Computed values

| compound | system | method | remark | result |
|---|---|---|---|---|
| amorphous Pd$_{80}$Si$_{20}$ with one added V atom | relaxation started from the biggest holes in the network, averaged over sites | r2SCAN | this method missed its lab check; a learned potential made the glass; single hops understate the barrier to diffusion | migration barrier of the lowest-energy single hop, relative to its starting site 0.91 eV |
| Ga$_2$O$_3$ with an amorphous structure | Ga atom (bonded to 5 O; to 4 O without the defect; 2.70 Å from the defect) at interstitial H (charge -1; as a hydroxyl; nearest metals Ga at 2.5 Å, Ga at 2.5 Å, Ga at 2.7 Å, Ga at 2.9 Å and Ga at 3.1 Å) | r2SCAN | such values missed their lab check; a learned potential made the glass; metals trap two of the electrons | ⁷¹Ga quadrupole coupling constant (C_Q) -19.0 MHz; electric field gradient asymmetry parameter 0.30 |
| ferroelectric orthorhombic hafnium oxide | tantalum-for-hafnium substitution neighboring a zirconium-for-hafnium substitution, charge -1, spin 1, about C1 symmetry, nucleus: Zr with 7 O at 2.06 to 2.32 Å, part of the defect, 3.34 Å from the atom with the most spin | PBEsol on HSE06 geometries | hardly checked against measurements for such a metal; the isotropic part is numerically unsure by about 3 MHz; the electron may be partly the host's own; the isotropic part lacks core polarization | isotropic hyperfine parameter a for zirconium-91 7.56 MHz |
| free-standing ZnO(110) film, zinc blende (F-43m), 10 cation layers | indexed using lattice parameters 4.5, 4.5 and 4.5 Å, 2×2 simulation cell, 3 H$_2$O per 58 Å² added to each of the two surfaces | r2SCAN on r2SCAN+rVV10 geometries | not checked against measurements; sensitive to the arrangement of H | absolute electrostatic potential energy difference between the vacuum regions on either side of the slab 0.00 eV |